Simulation summary

- the reaction H2* → 2 H* on Ru(10-15) precovered with 2.4 (Cp) per nm², 1.69 nm² cell: rev-vdW-DF2 (remark: this method missed its lab check on clean surfaces' barriers; the search may have missed a lower arrangement of the layer) activation energy from the adsorbed reactant 0.01 eV, E_a,rev (from separately adsorbed products) 0.66 eV, E_a,app (from the gas-phase reactant) -0.53 eV
- reaction Ir(Cp)* → Ir* + (Cp)* on Ir(111): r2SCAN+rVV10//rev-vdW-DF2 (remark: the same calculation in rev-vdW-DF2 missed its lab check; DFT didn't follow the whole path) activation energy from the adsorbed reactant 1.19 eV
- O-transfer step from adsorbed MoO2F to the Mo(321) surface, MoO2F* → MoOF* + O*: r2SCAN+rVV10//rev-vdW-DF2 (remark: the same calculation in rev-vdW-DF2 missed its lab check) activation energy from the adsorbed reactant 0.69 eV
- decomposition of adsorbed Rh(acac)2 to adsorbed Rh(CH3C(O)CHC(CH2)O)(acac) and adsorbed atomic hydrogen on Rh(211), acac: acetylacetonate: optB88-vdW//rev-vdW-DF2 (remark: the same calculation in rev-vdW-DF2 missed its lab check) activation energy from the adsorbed reactant 0.37 eV